DFT results

| formula | symmetry | theory | volume [Å³ per atom] |
|---|---|---|---|
| orthorhombic ordered PbHf0.25Zr0.25Ti0.5O3 | Imm2 | PBE | 14.1 |